With r2SCAN+rVV10, averaged at 300 K, we obtain for tetragonal LiS$_{2}$Sb (P4$_{1}$2$_{1}$2) a direction-averaged hole mass of 0.16 m_0. Calculations on Sr2HfZrO6 (P21/c) with HSE yield a calculated band gap of 5.50 eV. Calculations on cubic CaH$_{6}$MgRh (F$\bar{4}$3m) with r²SCAN yield an atomic volume of 9.1 A^3/atom. Calculations on orthorhombic Ca$_{3}$GeSe$_{4}$ (Pmn2$_{1}$) with HSE yield a calculated E$_{g}$^dir of 1.53 eV. With r²SCAN, we obtain for tetragonal BeMo$_{2}$ (I4/mcm) a ρ of 8.57 g/cm3, an energy relative to competing phases of 76 meV/atom, a cohesive energy of 5.11 eV atom⁻¹ and a Fermi-level density of states of 0.42 per eV per atom. With r2SCAN, of the electrons alone, at long wavelengths, we obtain for Sr(SCN)2 (C2/m) an optical index n of 1.787 and a birefringence δ of 0.495. Calculations on zinc-blende ZnS (F-43m) (temperature: 300, bands: hse06, carriers: holes, doping: 19) with AMSET (r2SCAN's bands fitted to HSE06's, with spin-orbit coupling) yield a fraction of hole scattering due to polar phonons in the pure crystal at 300 K of 82 %, a polar optical phonon scattering rate of holes in the pure crystal at 300 K of 61.5 per ps and a S (AMSET, p = 10¹⁹ cm⁻³, T = 300 K) of 359 μV K⁻¹. With r2SCAN+rVV10, we obtain for cubic IrScTe (F$\bar{4}$3m) a calculated band gap of 0.00 eV. Calculations on wurtzite-derived N$_{3}$PZn$_{2}$ with the Wannier-Mott model (on r2SCAN's masses and permittivity) yield an exciton radius in the hydrogenic Wannier-Mott model of 10.4 angstrom and an exciton binding energy in the hydrogenic Wannier model of 0.137 eV. With r2SCAN+rVV10, we obtain for monoclinic AlCsS$_{4}$Si (C2) a formation enthalpy of -1.21 eV atom⁻¹. With r2SCAN+rVV10, we obtain for trigonal Sb$_{2}$SrZn$_{2}$ (P$\bar{3}$m1) a ρ of 5.73 g/cm3, an energy relative to competing phases of -34 meV/atom, a cohesive energy of 2.77 eV atom⁻¹ and a Fermi-level density of states of 0.01 per eV per atom. With HSE, we obtain for cubic perovskite cesium lead trifluoride a calculated band gap of 3.87 eV. With r²SCAN, we obtain for hexagonal Fe$_{3}$SbSn$_{2}$ (P6/mmm) a ρ of 7.84 g/cm3, an energy relative to competing phases of 78 meV/atom, a cohesive energy of 3.77 eV atom⁻¹ and a Fermi-level density of states of 0.44 per eV per atom. Calculations on tetragonal BeLiP (P4/nmm) with r²SCAN yield a magnetic moment of 0.00 μB/atom. With HSE, we obtain for rhombohedral F$_{6}$HfPb (R$\bar{3}$) a calculated E$_{g}$^dir of 7.12 eV. With evGW0, we obtain for B1 strontia a calculated band gap of 5.75 eV. Experiment gives SrO (Fm-3m) a band gap of 5.7 eV.